DFT results

gas-phase reaction Nb(NEt2)5 → NbH(NEt2)4 + EtN=CHMe | transition-state theory on PBE0-D3(BJ) (remark: not checked against measurements) | log10 k∞ (s⁻¹) at 200 °C -3.0 | log10 k∞ (s⁻¹) at 300 °C -0.1 | log10 k∞ (s⁻¹) at 400 °C 1.9
amorphous SiO2 with one OH group to six Si (modelled as Si36O75H6), one CO molecule, at one cell's lowest site, centred 2.81 Å from the nearest atom of the undisturbed glass, closest contact C to H 2.15 Å | r2SCAN+rVV10 (remark: not checked against measurements; the glass is a bond-switching model) | solution energy E_sol (gas-phase reference, negative = bound) -0.34 eV | ZPE correction to the solution energy 0.04 eV
H-transfer step from adsorbed CH3C(C)CC(CH2)CH2 to the Ru(10-15) surface, CH3C(C)CC(CH2)CH2* → CH3C(C)CC(CH)CH2* + H* | rev-vdW-DF2 (remark: not checked against measurements) | reaction energy with each species adsorbed separately -0.08 eV
the reaction HBr* + O* → OH* + Br* on Mo(321) | rev-vdW-DF2 (remark: not checked against measurements) | reaction energy with each species adsorbed separately -1.95 eV
Pt in place of one W atom 3.1 Å below the Si-terminated tetragonal WSi2(112) surface | rev-vdW-DF2 (remark: this method missed its lab check on pure metals) | E_sub (Pt replacing W, solid Pt and W as references) 0.50 eV | segregation energy ΔE_seg referenced to a like site 5.1 Å beneath the surface (negative values favour this site) -0.45 eV
gaseous BBr3(CO) | PBE0-D3(BJ) | B-Br internuclear separation (center-ligand) 1.982 Å | B-C internuclear separation (center-ligand) 1.580 Å | IAO partial charge of the central B atom -0.14 e | net Bader charge on the B center 1.62 e
gas-phase ion-pair formation e⁻ + BBr3(OMe2) → BBr3⁻ + Me2O⁺ + e⁻ | ωB97M-V//ωB97X-D3(BJ) (remark: not checked against measurements) | 0 K thermochemical threshold energy 9.55 eV
H_i in a-In-Ga-Zn-O (In:Ga:Zn = 10:1:1), 177-atom cell, configuration 2 | DD-PBE0 (remark: a learned potential made the glass; not checked against measurements) | (+1/-1) CTL below the CBM (minimum-energy site for each charge, hydridic H only at -1) -0.97 eV | (+1/-1) charge transition level below the conduction band minimum, between the most stable site of each charge state -0.97 eV
In-Ga-Zn oxide (amorphous, 2:2:1 metal atomic ratio), O atom (bonded to 2 In and 1 Ga; 2.82 Å from the defect) at interstitial H (charge +1; as a hydroxyl; nearest metals In at 2.6 Å, In at 2.8 Å, In at 2.9 Å, In at 3.0 Å and Ga at 3.1 Å) | HSE06 on r2SCAN geometries (remark: such values missed their lab check; a learned potential made the glass) | oxygen-17 quadrupolar coupling C_Q 5.04 MHz
gas-phase proton-transfer reaction SiH2Cl2 + HI → SiH2ClI + HCl | transition-state theory with Eckart tunneling on r2SCAN-D4//ωB97X-D3(BJ) (remark: the same calculation in ωB97M-V missed its lab check on rates) | log10 of the high-pressure-limit rate constant (cm³ molecule⁻¹ s⁻¹) at 100 °C -32.7 | log10 of the high-pressure-limit rate constant (cm³ molecule⁻¹ s⁻¹) at 200 °C -28.5 | log10 of the high-pressure-limit rate constant (cm³ molecule⁻¹ s⁻¹) at 300 °C -25.7 | log10 of the high-pressure-limit rate constant (cm³ molecule⁻¹ s⁻¹) at 400 °C -23.7
C11b TaNi2, crystal structure from r2SCAN | PBEsol + Boltzmann transport with a constant relaxation time (remark: the same calculation in r2SCAN missed its lab check on Hall coefficients for a constant mean free path; the lattice has imaginary phonons at 295 K in one or more functionals) | 295 K ordinary Hall coeff. (low field, B along a, − for electrons, + for holes) 2.76 ×10⁻¹⁰ m³/C | low-field ordinary Hall coefficient RH at 295 K for B ∥ c 2.36 ×10⁻¹⁰ m³/C | ordinary RH at 295 K (low-field limit, directional average, negative if electron-like) 2.62 ×10⁻¹⁰ m³/C
one Kr atom on free-standing monolayer h-BN with a ten-atom hole (two fused rings) whose 8 rim atoms each carry one H, relaxed defect has out-of-plane asymmetry, one face labeled upper, at the transition state for passing through it | r2SCAN+rVV10 (remark: within the noise) | wavenumber of the guest's 2nd highest vibration in the harmonic approximation (sheet immobilised) 79 cm^-1 | imaginary frequency along the reaction coordinate with the sheet fixed 37 cm^-1
an isolated pair of neutral N and Mg atoms, lowest electronic state found, relative to the separate atoms | scalar-relativistic r2SCAN (remark: not checked against measurements) | interaction potential at an internuclear distance of 0.7 Å 81.77 eV | interaction potential at an internuclear distance of 0.8 Å 52.49 eV | interaction potential at an internuclear distance of 0.9 Å 35.24 eV | interaction potential at an internuclear distance of 1 Å 24.06 eV | interaction potential at an internuclear distance of 1.1 Å 16.23 eV | interaction potential at an internuclear distance of 1.2 Å 10.57 eV
the reaction AlH2F* → AlHF* + H* on Al/Ni-terminated NiAl(110) | harmonic transition-state theory on optB88-vdW//rev-vdW-DF2 (remark: the same calculation in rev-vdW-DF2 missed its lab check on barriers) | log10 k_fwd (s⁻¹) at 200 °C 12.4 | log10 k_fwd (s⁻¹) at 300 °C 12.6 | log10 k_fwd (s⁻¹) at 400 °C 12.7 | log10(k_rev/s⁻¹) at 300 °C, per site at unit coverages 11.8 | log10 of the reactive uptake coefficient per gas-surface collision at T = 300 °C 0.0
Bi/Ta co-substituted anatase TiO2 with 1 Bi and 1 Ta on the Ti sublattice per 8 f.u., most stable arrangement identified, P1 cell fully relaxed at 0 GPa, ideal anatase axis convention with a ≤ b | PBEsol on r2SCAN+rVV10 geometries (remark: not checked against measurements) | mean Born effective charge Z*aa of Ta 8.77 e | mean Ta BEC along b 7.06 e | mean tantalum Born dynamical charge along c 7.58 e | mean Born effective charge Z*aa of O -3.17 e | mean O BEC along b -3.06 e | mean oxygen Born dynamical charge along c -2.78 e
aqueous [WO(O2)2(OH)(H2O)]⁻, pentagonal bipyramidal, singlet, ligand bound by 4 O; ligand, in any protonation state: peroxide | B3LYP-D4/C-PCM with 12 explicit outer waters | average distance between W and the ligand's coordinating O 1.984 Å | average W=O bond length 1.717 Å | d_avg(W–OH) 1.963 Å | d_avg(W–OH₂) 2.332 Å | no. of H-bonds donated to outer H₂O 3 | number of H-bonds accepted by the solute from the outer waters 8
gaseous BH, name: boron monohydride | CCSD(T)//ωB97X-D3(BJ) (remark: not checked against measurements; more diffuse functions might bind the anion more) | adiabatic electron affinity (AEA) 0.10 eV | anion VDE 0.09 eV
bare Cu(111), inhibitor layer of tris(dimethylamino)(methyl)silane (bound by SiMe(NMe2)3 → SiC7H20N3* + ½ H2), 1.48 nm² cell | RPBE//r2SCAN+rVV10 (remark: r2SCAN+rVV10 missed its lab check on layers' densities and losses; the full layer is unfavourable at 200 °C and 100 Pa; this layer may not form) | stepwise reaction energy per added molecule for a coverage increase from 1.3 to 2 molecules/nm² 2.29 eV | stepwise reaction energy per added molecule for a coverage increase from 2 to 2.7 molecules/nm² 3.73 eV
dissociative electron ionisation of an isolated MoClBr2 molecule giving neutral MoBr2, Cl⁺ and 2 outgoing electrons | CCSD(T)//ωB97X-D3(BJ) (remark: not checked against measurements) | 0 K thermochemical threshold energy 16.80 eV
an O vacancy in amorphous In-Ga-Zn oxide (In:Ga:Zn = 5:1:3), mean over 3 sites with 3 In + 1 Zn around the O site | HSE06 (remark: a learned potential made the glass; not checked against measurements; the RPA puts such levels lower in energy; leaves out sites that trap nothing; some of its traps are shallow in r2SCAN, and may ionise in a larger cell) | Ec − Et(+2/0), both charges kept at one site -0.20 eV
neutral aqueous hydrolysis of Ga(OH)2(H2O)–AsH2 (a cluster mimicking GaAs) at the Ga–As bond, 2 extra explicit H2O, pure water, hydrolysis reaction | ωB97M-V/SMD//B3LYP-D4 (remark: this method missed its lab check; the change with temperature is unreliable; the metal has fewer neighbors than in many solids, so may react far more easily than its film; the metal may hold too few waters; ωB97M-V's barriers on metals are below measured ones) | Gibbs energy of activation at 80 °C taken as the largest increase from the reactants or any preceding minimum 91.3 kJ mol⁻¹ | log₁₀(k_TST/s⁻¹) per bond (pure H₂O, 80 °C) -0.6 | Gibbs energy of activation at 160 °C taken as the largest increase from the reactants or any preceding minimum 106.8 kJ mol⁻¹ | log₁₀(k_TST/s⁻¹) per bond (pure H₂O, 160 °C) 0.1
(0001) face of beta-Si3N4 bearing 6.0 NH2 and 6.0 NH species per square nanometre, Cl atom (in Cl3H3MoN2; bonded to Mo; one of 3 alike) of the adsorbed product of the step N-MoCl4* + N2H4 → N-MoCl3(NHNH2)* + HCl (earlier: MoCl5 binds at N-H and loses Cl as HCl), surface coverage 0.67 nm⁻² | r2SCAN on r2SCAN+rVV10 geometries (remark: the product may have lower forms) | ground-state Bader charge of Cl -0.62 e | final-state partial charge on Cl from Bader analysis, including the charge of the core hole 0.04 e | increase in the adsorbate's Bader electron population with the core hole (an overestimate of the charge transfer) 0.22 | spread of initial-state Cl 2p3/2 binding-energy shifts over like sites (maximum minus minimum) 0.41 eV
α-quartz SiO2 (P3221), point defect Cr_Si, most stable geometry for each charge state | HSE06 (remark: the supercell may bias an open shell's anisotropy; not checked against measurements) | formation energy change ΔE_form at the VBM for defect charge +1 and a -1.5% hydrostatic change in cell volume -2 meV | formation energy change ΔE_form at the VBM for defect charge +1 and a +1.5% hydrostatic change in cell volume 3 meV | formation energy at -2% (001) biaxial strain relative to the unstrained crystal, charge state +1, Fermi level at the valence band maximum -6 meV | formation energy at +2% (001) biaxial strain relative to the unstrained crystal, charge state +1, Fermi level at the valence band maximum 22 meV | strain-induced shift in formation energy for the lowest-energy defect orientation, uniaxial stress along [100], -1% strain, q = +1, EF = E_VBM -8 meV | strain-induced shift in formation energy for the lowest-energy defect orientation, uniaxial stress along [100], +1% strain, q = +1, EF = E_VBM 9 meV
1T-HfS2 (P-3m1), point defect Al_Hf, chemical potentials referenced to the elemental phases | r2SCAN+rVV10 with HSE06 band edges (remark: not checked against measurements) | defect formation energy at mid-gap 2.89 eV | stable charge state q at midgap EF -1 e
an extra Li atom in organosilicate glass (SiCOH) with one methyl group to three Si, charge +1, Fermi level at mid-gap, mean over cells' lowest sites | PBEsol on r2SCAN geometries (remark: not checked against measurements; the glass is a bond-switching model) | solution energy with bulk lithium as the reference state -1.41 eV | incorporation energy relative to an isolated Li atom -3.09 eV
ZrGa2-type Al2Ti, cell chosen so that a < b | r2SCAN + Boltzmann transport (remark: this method missed its lab check) | ρa(373 K), phonon-limited 15.9 μΩ-cm | phonon-limited electrical resistivity along b at 373 K 22.3 μΩ-cm | ρph along the c axis at 373 K 29.1 μΩ-cm | directionally averaged electron-phonon resistivity at 373 K 21.1 μΩ-cm
the gas-phase reaction Mn(dmamp)2 → Mn(dmamp) + dmamp, dmamp: 1-dimethylamino-2-methyl-2-propoxo | PBE0-D3(BJ) | initial-state Mn-O bond length for the ligand that is lost 1.911 Å | initial-state Mn-N bond length for the ligand that is lost 2.328 Å | overall Wiberg-Mayer bond order between the leaving ligand and the rest of the complex 0.63 | Bader charge of the leaving ligand in the reactant -0.71 e | electronic dissociation energy to unrelaxed fragments 450 kJ mol⁻¹
4H-SiC (P63mc), Al_Si-C_i associate, 4H polytype, charge 0, spin 1/2, on the quasi-cubic site of Si, about Cs symmetry, nucleus: Al with 5 C at 1.94 to 2.17 Å, part of the defect, 2.17 Å from the atom with the most spin | DD-PBE0 on HSE06 geometries (remark: the isotropic part lacks core polarization) | ²⁷Al Fermi contact coupling A_iso -5.78 MHz | axial hyperfine coupling constant b of ²⁷Al with A∥ = a + 2b -0.33 MHz
amorphous phase of InGaZnO4 (270 K/ps quench), O atom (bonded to 1 Ga and 3 Zn; 3.23 Å from the defect) at an O vacancy (charge 0; the missing O was bonded to 2 In and 2 Zn; nearest metals In at 1.4 Å, Zn at 2.0 Å, Zn at 2.0 Å, Zn at 3.3 Å and Ga at 3.3 Å) | r2SCAN (remark: such values missed their lab check; a learned potential made the glass; the structure isn't a minimum in HSE06; includes a lasting rearrangement of the glass) | oxygen-17 quadrupolar coupling C_Q -3.29 MHz | ηQ 0.42
TaC (Fm-3m), Si diffusing by the vacancy mechanism, substitutional on the C site, paired with V_C | RPBE on r2SCAN geometries (remark: not checked against measurements) | solute–vacancy binding energy (positive = attractive) 0.12 eV
HfO2 (Pca21), point defect C_O, charge +3, spin 1/2, on the O site with 4 Hf at a mean 2.18 Å, about C1 symmetry, nucleus: O with 1 C at 1.39 Å and 3 Hf at 2.18 to 2.32 Å, 1.39 Å from the atom with the most spin | HSE06 (remark: the electron may be partly the host's own) | integrated p spin density inside the atomic PAW sphere 0.055 electrons
gaseous TaF5(py)⁻, doublet, anion of: pentafluoro(pyridine)tantalum | ωB97X-D3(BJ) | vibrational zero-point energy 2.698 eV